compound, theory, remark, site-to-site standard deviation of the +1/-1 thermodynamic transition level [eV]
"chlorine-on-oxygen substitutional defect in InGaZnO₄ (amorphous, low density, 5.24 g/cm³)", HISS, "a learned potential made the glass; not checked against measurements; some of its traps are shallow in r2SCAN, and may ionise in a larger cell", 0.23